Calculated properties

When a sheet of PdSe6I2 [P-1] (1 layer) is calculated with r2SCAN+D3(BJ), the formation energy is -0.1 eV/atom.
When Cu4SnPb7 [P-43m] is calculated with PBEsol+D3 (remark: doubtful: it includes the strain energy of another functional's geometry), the formation energy is 0.2 eV/atom.
We ran DFT (r2SCAN) on monoclinic FeBi2F8 [C2/m] and found that its formation energy is -2.5 eV/atom.
We ran r2SCAN+SOC on tetragonal Ti5Ru3 [P4/mmm] (remark: doubtful: it includes the strain energy of another functional's geometry) and found that its formation energy is -0.6 eV/atom.
We ran DFT (LDA) on trigonal Tl6AsPO8 [P3] (remark: doubtful: it includes the strain energy of another functional's geometry) and found that its formation energy is -1.4 eV/atom.
When monoclinic rubidium hydrosulfide (RbHS) [P21/m] is calculated with PET-MAD-S 1.6+D3(BJ) (machine-learned potential), the formation energy is -1.0 eV/atom. In the lab, RbHS (R-3m) shows a formation enthalpy of -0.902 eV/atom (298 K).
When tetragonal Fe4Rh5Cu [P4/mmm] is calculated with PET-OMat-S (machine-learned potential), the formation energy is 0.0 eV/atom.
When cubic Ca6HfS8 [Fm-3m] is calculated with DFT-PBEsol, the formation energy is -2.1 eV/atom.